Computed values

TaVMoRu (P4mm, #99), Re_Mo, 1-in-8 replacement | SOGGA (remark: doubtful: it includes the strain energy of another functional's geometry) | substitution energy E_sub: -0.39 eV
Pd2Te2SeS, Cl_Se in a sheet, 1-in-4 replacement | r²SCAN+D3(BJ) | substitution energy E_sub: -0.36 eV
AgTl2AsSe4 (P1), Pb substituting for Ag, 1 in 4 | GGA-PBEsol | substitution energy E_sub: 0.06 eV
Sr3Ag11 (C2/m, #12), Y_Sr (16-fold site), 1-in-6 replacement | GGA-PBEsol | substitution energy E_sub: -0.03 eV